r²SCAN+rVV10, for the best-conducting or the mean polarisation gives Y2GeAs [Cmcm] (remark: above a zero of ε1 at 0.77 eV that is too damped to count) a lowest plasmon excitation energy (polarization-averaged or polarized along the best-conducting direction) of 15.93 eV.